With TASK, we obtain for C₂₈H₃₀O₂S₂ (#2) (at 3 GPa) a direction-averaged hole mass mh (harmonic mean) of 1.638 m_0. With TASK, we obtain for AlGaP2Te4Se4 (P1) (-0.5% uniaxial strain along [100]) (remark: doubtful) a direction-averaged hole mass mh (harmonic mean) of 0.799 m_0. Calculations on BaSiV₂O₈ (#164) with DFT-r2SCAN (remark: doubtful) yield a direction-averaged hole mass mh (harmonic mean) of 1.843 m_0. With r2SCAN+D3(BJ), we obtain for MgGeO₃ (#11) (+1.5% uniaxial strain along [010]) a direction-averaged hole mass mh (harmonic mean) of 3.547 m_0, a strain energy of 2.269 meV per atom and a σ (uniaxial, tension positive) of 4.394 GPa. Calculations on W2Mo2Se3Te5 (P3m1) (-3% biaxial strain in the (0001) plane) with rev-vdW-DF2 yield a direction-averaged hole mass mh (harmonic mean) of 0.609 m_0, a strain energy of 24.91 meV per atom and a half-trace of the in-plane stress tensor (compression negative) of -5.901 GPa. Calculations on Ga₆Al₂Se₅S₃ (#156) (+3% biaxial strain in the (0001) plane) with rev-vdW-DF2 yield a direction-averaged hole mass mh (harmonic mean) of 0.268 m_0, a strain energy of 14.02 meV per atom and a half-trace of the in-plane stress tensor (compression negative) of 3.103 GPa. With OFR2, we obtain for InScN₂ (#164) (remark: doubtful) a direction-averaged hole mass mh (harmonic mean) of 0.255 m_0. Calculations on LiAg₂TaSe₄ (#111) with AM05 yield a direction-averaged hole mass mh (harmonic mean) of 0.745 m_0, a shear modulus (VRH average) of 8.83 GPa, a modulus of elasticity (Hill average) of 22.82 GPa, a C11 of 51.37 GPa and a C12 of 10.44 GPa. Calculations on 2H-ScCuO2 (P63/mmc) (+0.75% uniaxial strain along [0001]) with DFT-r2SCAN (remark: doubtful) yield a direction-averaged hole mass mh (harmonic mean) of 1.891 m_0. Calculations on LiMgBN₂ (#119) with DFT-r2SCAN yield a direction-averaged hole mass mh (harmonic mean) of 1.174 m_0, a shear modulus (VRH average) of 25.56 GPa, a modulus of elasticity (Hill average) of 69.82 GPa, a C11 of 120.6 GPa and a C12 of 53.96 GPa. With HISS, we obtain for C₆H₁₂N₂S₄ (#2) (remark: doubtful) a direction-averaged hole mass mh (harmonic mean) of 2.134 m_0. With HSE12, we obtain for CaPAsO6 (P312) (remark: doubtful) a direction-averaged hole mass mh (harmonic mean) of 5.149 m_0. With DFT-PBEsol, we obtain for rutile SnO₂ (#136) (+3% biaxial strain in the (100) plane, other dimensions held) (remark: doubtful: the gap is so narrow that the bands may be inverted) a direction-averaged hole mass mh (harmonic mean) of 2.203 m_0. Calculations on Cu₂HgSiS₄ (#121) (at 6 GPa) with OFR2 yield a direction-averaged hole mass mh (harmonic mean) of 0.419 m_0. Calculations on CdMg₂S₂Se (#160) with DFT-r2SCAN yield a direction-averaged hole mass mh (harmonic mean) of 0.484 m_0, a shear modulus (VRH average) of 18.58 GPa, a modulus of elasticity (Hill average) of 50.23 GPa, a C11 of 83.32 GPa and a C12 of 46.37 GPa. With DFT-PBEsol, we obtain for LiNbO₂ (#194) (+3% uniaxial strain along [1-100], other dimensions held) a direction-averaged hole mass mh (harmonic mean) of 0.602 m_0, a strain energy of 10.42 meV per atom and a σ (uniaxial, tension positive) of 12.05 GPa.